CdSnO₂ (space group P4mm), on the lattice of MgSnO2 / HSE06@PBE / calculated band gap 1.00 eV